Simulation summary

According to SevenNet-l3i5 (machine-learned potential), Co10MoTa [R-3] (remark: without LO-TO splitting) has a highest phonon wavenumber at q = 0 (without LO–TO splitting) of 300 cm^-1.
At the PET-OMat-S (machine-learned potential) level, Ga5FeLu [P4/mmm] shows a B0 of 87 GPa.
According to N12, PtSrTeO6 [P312] has a second-order elastic constant C13 of 60.82 GPa, a second-order elastic constant C33 of 112.4 GPa, a second-order elastic constant C44 of 44.53 GPa, a Voigt-Reuss-Hill Poisson ratio ν_VRH of 0.297, an isotropic aggregate VP of 5.074 km s⁻¹ and a transverse sound velocity vt of the polycrystalline aggregate of 2.728 km s⁻¹.
According to WC, vacancy-ordered double perovskite PtCs2Cl6 has an orientationally averaged effective hole mass (harmonic average) of 3.266 m0.
According to mTASK, Lu2SSe2 [Immm] (-1% uniaxial strain along [001]) has a conduction-band effective mass of 0.41 m0.
At the optPBE-vdW level, Co7Fe2 [P-62m] shows a N(E) within ~0.2 eV of EF of 1.023 states/eV per atom, a spin polarization around the Fermi energy of -44.93 % and a largest atomic spin magnetic moment of 2.409 μ_B.
According to DFT (LDA), VBaNaF6 [P312] (remark: doubtful: it includes the strain energy of another functional's geometry) has an enthalpy of formation of -3.4 eV per atom.
According to DFT (r2SCAN), TiGe [P6_3/mmc] has a volumetric mass density of 4.676 g/cm³, a mean nearest-neighbor separation of 2.520 angstrom, a cell parameter a of 4.428 angstrom, a c-axis length of 5.040 angstrom and a ⟨dNN⟩ (Ti site, 4-fold coordination) of 2.538 angstrom. As measured, TiGe (orthorhombic, Pmm2) has a density of 5.86 g/cm³.
According to mTASK, Ir4Mg2SrSi4 [I-42m] (-3% uniaxial strain along [100], other dimensions held) has a N(E) within ~0.4 eV of EF of 0.336 states/eV per atom.
At the DFT (PBEsol) level, BiSbTe2O7 [C2/m] (remark: doubtful) shows a conduction-band effective mass of 0.73 m0.
According to r²SCAN+rVV10, Zn2Ca6N [Fm-3m] (remark: doubtful: it includes the strain energy of another functional's geometry) has an enthalpy of formation of -0.4 eV per atom.
According to r²SCAN+rVV10, C6H12N2S4 [P-1] has an E_onset (α = 10 μm⁻¹) of 1.507 eV, a reflectance R at λ = 589 nm of 15.38 %, a refractive index at 589 nm of 2.024, an extinction coefficient κ (λ = 589 nm) of 0.650, a refractive index at 193 nm of 1.844 and an extinction coefficient κ (λ = 193 nm) of 0.628.
At the HSE12 level, Y2S3 [Fddd] (+2% biaxial strain in the (001) plane) shows a calculated Eg^dir of 3.146 eV. Experiment gives unstrained Y2S3 (monoclinic, P21/m) a band gap of 2.58 eV.
At the MACE-MPA-0 (machine-learned potential) level, Au2Pt4Se3S3 [P3m1] shows a B0 of 73 GPa.
According to DFT (LDA), Al6In2Mn [P-62c] has a N(E) within ~0.4 eV of EF of 0.506 states/eV per atom, a spin polarization around the Fermi energy of -6.87 % and a largest atomic spin magnetic moment of 2.589 μ_B.
At the DFT (r2SCAN) level, Hg4SeS [R-3m] shows a volume of 24 Å³/atom.
According to DFT (r2SCAN), ZrV2Te4 [C2/m] (remark: doubtful: it includes the strain energy of another functional's geometry) has an enthalpy of formation of -0.7 eV per atom.
According to WC, Bi2Ag2CaLi2 [R-3m] (remark: doubtful: it includes the strain energy of another functional's geometry) has an enthalpy of formation of -0.4 eV per atom.
At the hybrid DFT (HSE06) level, Ca4Au4Si3Ge [R3] shows a calculated bandgap energy of 0.0 eV.
According to DFT (LDA), VMo3Te8 [Pmm2] (remark: doubtful: it includes the strain energy of another functional's geometry) has an enthalpy of formation of -0.3 eV per atom.
According to DFT (r2SCAN), In2Ru8TiSc5 [P2/m] has a B0 of 167 GPa.
At the hybrid DFT (HSE06) level, GeC [R3m] shows a volumetric mass density of 5.928 g/cm³, a mean nearest-neighbor separation of 1.974 angstrom, a cell parameter a of 3.222 angstrom, a c-axis length of 229.4 angstrom and a ⟨dNN⟩ (Ge site, 4-fold coordination) of 1.975 angstrom.
According to B3PW91, PbS2 [P42/nmc] has a calculated bandgap energy of 0.0 eV.
According to vdW-DF-cx, FeLiI4 [P2/m] (spins alternating (100) planes) (remark: doubtful: it includes the strain energy of another functional's geometry) has an energy relative to the ferromagnetically initialized state of -20.39 meV per Fe atom.